When bulk TiO2 (anatase, I41/amd) is measured, the smallest direct gap is 3.5 eV. AM05 gives the (001) surface of TiO2 in Pnma (13.6 Å film) a calculated smallest direct gap of 2.604 eV.